DFT results

DFT-HSE06 gives Ti4MoC4N [R-3m] a density of states within about 0.4 eV of the Fermi level of 0.253 states/eV per atom.

MACE-MPA-0 (machine-learned potential) predicts that Mn3V9Si4 [Pm-3m] has an elastic Debye temperature of 332.1 K.